Compound & System & Theory & Remark & Second in-plane principal strain ε$_{2}$ of the electrode lattice-matched to the film (tension positive) [%] & Major principal strain imposed on the electrode to fit the film (positive in tension) [%] \\
\hline
shorted metal-insulator-metal capacitor with MoSi$_{2}$(110) electrodes and a wurtzite AlN(0001) dielectric & 8 cation planes thick, tetragonal MoSi2 strained to fit the film, abrupt single-domain model & r2SCAN+rVV10 & not checked against measurements & 2.8 & 3.1 \\
MFM capacitor at 0 V (ferroelectric: Pca21 Hf$_{0.5}$Zr$_{0.5}$O$_{2}$ (111), both electrodes: Ni (111)) & t$_{FE}$ = 6 cation layers, ordered alloy, Ni (FCC) strained to match the FE, single domain, abrupt metal/FE interfaces, P = 0 for cubic fluorite & r2SCAN+rVV10 & not checked against measurements & -3.0 & -0.4 \\
a shorted capacitor of polar (Pca21) Hf0.5Zr0.5O2 (001) between Ta-ended TaC(111) electrodes & 8 cation planes thick, ordered alloy, rock-salt TaC strained to fit the film, abrupt single-domain model, polarization counted from cubic fluorite & r2SCAN+rVV10 & not checked against measurements & -4.1 & -3.8 \\
tetragonal BaTiO$_{3}$(001) film (space group P4mm) between two short-circuited NiO$_{2}$-terminated LaNiO$_{3}$(001) electrodes & single-domain BaO-terminated slab, 17 cation layers thick, cubic perovskite LaNiO$_{3}$ constrained to the slab's in-plane lattice, abrupt contacts & r2SCAN+rVV10 & not checked against measurements & 4.5 & 4.5 \\
short-circuited metal-insulator-metal stack (metal: Al(110), insulator: wurtzite AlN(0001)) & idealized single-domain stack with sharp interfaces, film of 8 cation planes, its in-plane lattice imposed on cubic close-packed Al & r2SCAN+rVV10 & not checked against measurements & -4.7 & -2.7 \\
a shorted capacitor of wurtzite Al0.67Sc0.33N (0001) between Zr-ended ZrB2(0001) electrodes & 8 cation planes thick, ordered alloy with zigzag chains of the rarer cation, AlB2-type ZrB2 strained to fit the film, abrupt single-domain model & r2SCAN+rVV10 & not checked against measurements & 2.8 & 3.3 \\
tetragonal KNbO$_{3}$(001) film (space group P4mm) between two short-circuited SrO-terminated SrIrO$_{3}$(001) electrodes & single-domain NbO$_{2}$-terminated slab, 17 cation layers thick, cubic perovskite SrIrO$_{3}$ constrained to the slab's in-plane lattice, abrupt contacts & r2SCAN+rVV10 & not checked against measurements & 0.2 & 0.2 \\
short-circuited metal-insulator-metal stack (metal: Mo(110), insulator: wurtzite AlN(0001)) & single-domain film of 10 cation layers, sharp interfaces, bcc Mo electrodes strained to the film lattice & r2SCAN+rVV10 & not checked against measurements & -1.3 & 0.8 \\
ferroelectric o-phase (Pca21) HfO$_{2}$ (001) layer between two grounded Ta (110) contacts & 8 cation monolayers, bcc tantalum epitaxially strained to the film, atomically sharp interfaces, single domain, P measured from cubic fluorite & r2SCAN+rVV10 & not checked against measurements & -4.4 & -2.7 \\
a shorted capacitor of wurtzite Al0.67Sc0.33N (0001) between Nb-ended NbN(111) electrodes & 8 cation planes thick, ordered alloy with zigzag chains of the rarer cation, rock-salt NbN strained to fit the film, abrupt single-domain model & r2SCAN+rVV10 & not checked against measurements & 4.5 & 5.0 \\
T-phase (P4mm) KNbO$_{3}$ (001) layer between two grounded Rh (001) contacts & 17 cation planes thick, ending in NbO2, fcc Rh strained to fit the film, abrupt single-domain model & r2SCAN+rVV10 & not checked against measurements & 4.6 & 4.6 \\
orthorhombic (Pca2_1) Hf$_{0.5}$Zr$_{0.5}$O$_{2}$(111) ferroelectric capacitor with N-terminated WN(0001) electrodes at zero bias & monodomain ordered-alloy ferroelectric 6 cation layers thick, NiAs-type WN constrained to its in-plane lattice, abrupt interfaces, polarization with respect to Fm-3m fluorite & r2SCAN+rVV10 & not checked against measurements & -4.6 & -2.0 \\
ferroelectric o-phase (Pca21) Hf$_{0.5}$Zr$_{0.5}$O$_{2}$ (001) layer between two grounded Al (110) contacts & t$_{FE}$ = 8 cation layers, ordered alloy, Al (FCC) strained to match the FE, single domain, abrupt metal/FE interfaces, P = 0 for cubic fluorite & r2SCAN+rVV10 & not checked against measurements & -6.9 & -5.2 \\
TiN/Al$_{0.67}$Sc$_{0.33}$N/TiN stack in short circuit ((0001)-oriented wurtzite film, Ti-terminated (111) electrodes) & 10 cation layers thick, ordered alloy with minority cations in zigzag chains, rock-salt TiN strained to match the film, abrupt interfaces, single domain & r2SCAN+rVV10 & not checked against measurements & -5.6 & -5.1 \\
orthorhombic (Pca2_1) Hf$_{0.5}$Zr$_{0.5}$O$_{2}$(001) ferroelectric capacitor with Ti-terminated TiN(111) electrodes at zero bias & 8 cation planes thick, ordered alloy, at -2% biaxial strain, rock-salt TiN strained to fit the film, abrupt single-domain model, polarization counted from cubic fluorite & r2SCAN+rVV10 & not checked against measurements & -0.8 & -0.6 \\
a shorted capacitor of wurtzite AlN (0001) between SrO-ended SrMoO3(001) electrodes & 8 cation planes thick, cubic perovskite SrMoO3 strained to fit the film, single domain & r2SCAN+rVV10 & not checked against measurements & -4.6 & -0.9 \\
short-circuited Zr/wz-Al$_{0.75}$Sc$_{0.25}$N/Zr heterostructure with all layers (0001)-oriented & monodomain film with 8 cation planes, chemically ordered with the minority cation in zigzag chains, lattice mismatch taken up by straining the hcp Zr & r2SCAN+rVV10 & not checked against measurements & -0.9 & -0.2 \\
ferroelectric o-phase (Pca21) Hf$_{0.5}$Zr$_{0.5}$O$_{2}$ (001) layer between two grounded Pt (110) contacts & t$_{FE}$ = 8 cation layers, ordered alloy, Pt (FCC) strained to match the FE, single domain, abrupt metal/FE interfaces, P = 0 for cubic fluorite & r2SCAN+rVV10 & not checked against measurements & -5.7 & -4.0 \\
T-phase (P4mm) KNbO$_{3}$ (001) layer between two grounded Pt (001) contacts & 17 cation planes thick, ending in NbO2, fcc Pt strained to fit the film, abrupt single-domain model & r2SCAN+rVV10 & not checked against measurements & 0.9 & 0.9 \\
short-circuited metal-insulator-metal stack (metal: Nb(110), insulator: wurtzite AlN(0001)) & single-domain film of 8 cation layers, sharp interfaces, bcc Nb electrodes strained to the film lattice & r2SCAN+rVV10 & not checked against measurements & -3.7 & 0.1 \\
NiSi$_{2}$/Al$_{0.67}$Sc$_{0.33}$N/NiSi$_{2}$ stack in short circuit ((0001)-oriented wurtzite film, Si-terminated (111) electrodes) & 8 cation planes thick, ordered alloy with zigzag chains of the rarer cation, fluorite-type NiSi2 strained to fit the film, abrupt single-domain model & r2SCAN+rVV10 & not checked against measurements & -2.9 & -2.4 \\
short-circuited MoSi$_{2}$(001)/HfO$_{2}$(001)/MoSi$_{2}$(001) capacitor with a ferroelectric Pca2_1 film and Si-terminated electrodes & 8 cation planes thick, tetragonal MoSi2 strained to fit the film, abrupt single-domain model, polarization counted from cubic fluorite & r2SCAN+rVV10 & not checked against measurements & -0.9 & 3.3 \\
MFM capacitor at 0 V (ferroelectric: Pca21 ZrO$_{2}$ (111), both electrodes: Rh (111)) & single-domain film of 6 cation layers, sharp interfaces, fcc Rh electrodes strained to the film lattice, P relative to cubic fluorite & r2SCAN+rVV10 & not checked against measurements & 1.0 & 3.7 \\
VN/AlN/VN stack in short circuit ((0001)-oriented wurtzite film, V-terminated (111) electrodes) & MFM stack with abrupt interfaces, single-domain FE of 8 cation layers, rock-salt-phase VN strained to the FE lattice & r2SCAN+rVV10 & not checked against measurements & -5.6 & -5.6 \\